First-principles data

Q: What does harmonic transition-state theory on rev-vdW-DF2 give for MoOI3(a) → MoOI2(a) + I(a) on the Mo(110) surface with a preadsorbed silicon density of 14.3 atoms/nm² (simulation cell of 1.12 nm² in the surface plane) (remark: this method missed its lab check on clean surfaces' barriers; the surface itself rearranges)?
A: The log10 of the backward rate constant in s⁻¹ (300 °C, per site at unit coverages) is 7.4.

Task: estimate the harmonic transition-state theory on rev-vdW-DF2 result for dissociation of adsorbed CCN into C2* and N* on Si-terminated t-MoSi2(112) (tetragonal) (remark: this method missed its lab check on barriers; the surface itself rearranges; a much lower path may exist).
Answer: log10 of the backward rate constant in s⁻¹ (300 °C, per site at unit coverages) 1.3

Task: estimate the harmonic transition-state theory on rev-vdW-DF2 result for the reaction H2* → 2 H* on Ir(111) precovered with 16.5 Si per nm² (1.03 nm² cell) (remark: this method missed its lab check on clean surfaces' barriers; the layer has a lower arrangement that the search missed; the layer is metastable).
Answer: log10 of the backward rate constant in s⁻¹ (300 °C, per site at unit coverages) -2.0 and log10 of the reaction probability per collision from the gas (300 °C) -7.0

Task: estimate the harmonic transition-state theory on RPBE//rev-vdW-DF2 result for the reaction HBr* → Br* + H* on Si-terminated ZrSi2(021) (axes c < a < b) (remark: the saddle is mainly another motion than the bond's breaking).
Answer: log10 of the backward rate constant in s⁻¹ (300 °C, per site at unit coverages) -3.2 and log10 of the reaction probability per collision from the gas (300 °C) -3.5

Q: What does harmonic transition-state theory on RPBE//rev-vdW-DF2 give for SiH3I* decomposition to SiH3* + I* on the Si termination of C49-TiSi2(021) in the a < c < b cell setting (remark: it probably has a faster way to split; the saddle is mainly another motion than the bond's breaking; further bonds break past the saddle)?
A: The log10 of the backward rate constant in s⁻¹ (300 °C, per site at unit coverages) is 0.6 and the log10 of the reaction probability per collision from the gas (300 °C) is -7.7.

Q: What does harmonic transition-state theory on RPBE//rev-vdW-DF2 give for the step in which adsorbed NbI5 and adsorbed SiI3 react to give adsorbed NbI4 and adsorbed SiI4 on Si-terminated NbSi2(10-12) (remark: the surface itself rearranges; close to its periodic image, so may depend on the cell's size; further bonds break past the saddle)?
A: The log10 of the backward rate constant in s⁻¹ (300 °C, per site at unit coverages) is 6.2.

Task: estimate the harmonic transition-state theory on RPBE//rev-vdW-DF2 result for the reaction Al(CH3)2* + RhF6* → Al(CH3)2F* + RhF5* on Al/Rh-terminated RhAl(110) (remark: only an estimate, as no saddle converged).
Answer: log10 of the backward rate constant in s⁻¹ (300 °C, per site at unit coverages) -21.9

Q: What does harmonic transition-state theory on rev-vdW-DF2 give for the surface step HCl* + O* → OH* + Cl* over Al/Ni-terminated NiAl(110) (remark: this method missed its lab check on barriers)?
A: The log10 of the backward rate constant in s⁻¹ (300 °C, per site at unit coverages) is 7.2.

Task: estimate the harmonic transition-state theory on r2SCAN+rVV10//rev-vdW-DF2 result for the reaction Ti(N(CH3)2)CpN* + H* → TiCpN* + HN(CH3)2* on N/Ti-terminated TiN(100) (remark: the same calculation in rev-vdW-DF2 missed its lab check on barriers; the saddle is only one stage's, and another may be higher; a lower minimum than the products' lies just after the saddle; DFT didn't follow the whole path).
Answer: log10 of the backward rate constant in s⁻¹ (300 °C, per site at unit coverages) 7.4

Task: estimate the harmonic transition-state theory on r2SCAN+rVV10//rev-vdW-DF2 result for *AlBr2 → *AlBr + *Br on Al3Ta(110) (Al-terminated) (remark: the same calculation in rev-vdW-DF2 missed its lab check on barriers; the surface itself rearranges).
Answer: log10 of the backward rate constant in s⁻¹ (300 °C, per site at unit coverages) 11.7

Task: estimate the harmonic transition-state theory on RPBE//rev-vdW-DF2 result for Si2H6* dissociation to 2 SiH3* on the Si termination of TaSi2(10-12) (remark: it probably has a faster way to split; no saddle, as the path falls straight to the products).
Answer: log10 of the backward rate constant in s⁻¹ (300 °C, per site at unit coverages) 7.4 and log10 of the reaction probability per collision from the gas (300 °C) -3.1

Task: estimate the harmonic transition-state theory on r2SCAN+rVV10//rev-vdW-DF2 result for the conversion of Al(CH3CH(CH2)CH3)2 and TiF4 into Al(CH3CH(CH2)CH3)2F and TiF3 (all adsorbed) on the aluminum-terminated (110) face of Al3Ti (remark: the same calculation in rev-vdW-DF2 missed its lab check on barriers; may include the slab's own magnetism; the barrier may be too low, as DFT didn't follow the whole path).
Answer: log10 of the backward rate constant in s⁻¹ (300 °C, per site at unit coverages) 5.9

Q: What does harmonic transition-state theory on RPBE//rev-vdW-DF2 give for the reaction CH2CHCC* → CHCHCC* + H* on Mo/N-terminated β-Mo2N(001)?
A: The log10 of the backward rate constant in s⁻¹ (300 °C, per site at unit coverages) is 8.3.

Q: What does harmonic transition-state theory on RPBE//rev-vdW-DF2 give for cleavage of a bond to H in SiHN(C(CH3)(NCH3))(CH3)* forming SiN(C(CH3)(NCH3))(CH3)* and H* on NiSi(111) terminated by a mixed Ni/Si layer (remark: the surface itself rearranges)?
A: The log10 of the backward rate constant in s⁻¹ (300 °C, per site at unit coverages) is 1.7.

Q: What does harmonic transition-state theory on optB88-vdW//rev-vdW-DF2 give for the reaction W(CH3NCH2)(N(CH3)2)* → W(N(CH3)2)* + CH3NCH2* on Si-terminated tetragonal WSi2(112) (remark: the same calculation in rev-vdW-DF2 missed its lab check on barriers; the surface itself rearranges; a much lower path may exist; an earlier saddle may be higher)?
A: The log10 of the backward rate constant in s⁻¹ (300 °C, per site at unit coverages) is 6.7.

Task: estimate the harmonic transition-state theory on optB88-vdW//rev-vdW-DF2 result for the reaction Ru(Me-amd)(CO)* → Ru(CO)* + Me-amd* on Ru(10-11) (Me-amd: N,N'-dimethylacetamidinate) (remark: the same calculation in rev-vdW-DF2 missed its lab check on barriers).
Answer: log10 of the backward rate constant in s⁻¹ (300 °C, per site at unit coverages) 7.9